Simulation summary

Calculations on rhombohedral Lu3ZnP3S [R3m] with r2SCAN+rVV10 yield a shear modulus G of 56 GPa and an elastic modulus (E) of 138 GPa.
Calculations on tetragonal strontium lanthanum manganese oxide (Sr3La2Mn2O9) [I4mm] with r2SCAN (remark: the magnetic order is undecided) yield a maximum atomic magnetic moment μ_max of 3.37 μ_B, a saturation magnetic polarisation J_s of 0.41 T, a Fermi-level spin polarization magnitude of 100 % and a magnetic energy difference ΔE = E_other − E_FM (lowest-energy other order) of 3 meV per magnetic atom.